| formula | symmetry | system | functional | WF [eV] |
|---|---|---|---|---|
| VW(211) surface | #221 | - | r²SCAN | 4.12 |
| Ti2CoAl2Si | Cmcm | (110) surface | r²SCAN | 3.90 |